crystal  system  theory  remark  mixing energy relative to isostructural HfSe2 and HfS2 sheets [meV/atom]
ordered HfSe1.5S0.5  freestanding sheet  PBEsol  doubtful: the cell and its end members may not have kept one structure  1.393